Calculated properties

[PBE+U] CoK6O4 (No. 186): unit-cell edge length a = 8.592 Å, c = 6.649 Å
[r2SCAN] B2O6PbSn (No. 148) (remark: doubtful: it includes the strain energy of another functional's geometry): ΔEf = -2.21 eV atom⁻¹